Calculated properties

Q: What does r²SCAN+rVV10 give for stannite Cu2HgSiTe4 [#121]?
A: The one-dimensional rms displacement of Cu atoms at 0 K is 0.052 Å, the one-dimensional rms displacement of Hg atoms at 0 K is 0.044 Å, the one-dimensional rms displacement of Si atoms at 0 K is 0.051 Å and the one-dimensional rms displacement of Te atoms at 0 K is 0.039 Å.